Pd$_{2}$Te (Fm-3m, No. 225) by r2SCAN, for the best-conducting or the mean polarisation -> lowest plasmon energy for the electric field along the most conductive direction or averaged over directions 15.32 eV
Lu2BiO2 (I4/mmm) by r2SCAN+rVV10, for the best-conducting or the mean polarisation -> lowest plasmon energy for the electric field along the most conductive direction or averaged over directions 2.36 eV
Li$_{2}$PtSi (P6$_{3}$/mmc, No. 194) by r2SCAN, for the best-conducting or the mean polarisation -> lowest plasmon energy for the electric field along the most conductive direction or averaged over directions 8.92 eV
Li$_{5}$Hg$_{3}$ (P4/mmm, No. 123) by r2SCAN, for the best-conducting or the mean polarisation -> lowest plasmon energy for the electric field along the most conductive direction or averaged over directions 7.34 eV
ZrTiN2 (Fd-3m) by r2SCAN, for the best-conducting or the mean polarisation -> lowest plasmon energy for the electric field along the most conductive direction or averaged over directions 2.97 eV
InSn$_{5}$Ta$_{2}$S$_{4}$ (P-6m2, No. 187) by r2SCAN+rVV10, for the best-conducting or the mean polarisation (remark: above a zero of ε1 at 1.19 eV that is too damped to count) -> lowest plasmon energy for the electric field along the most conductive direction or averaged over directions 4.95 eV
BiSb$_{2}$Te (P-3m1, No. 164) by r2SCAN, for the best-conducting or the mean polarisation (remark: above a zero of ε1 at 0.46 eV that is too damped to count) -> lowest plasmon energy for the electric field along the most conductive direction or averaged over directions 16.55 eV
AcSbTe2 (Amm2) by r2SCAN, for the best-conducting or the mean polarisation -> lowest plasmon energy for the electric field along the most conductive direction or averaged over directions 14.71 eV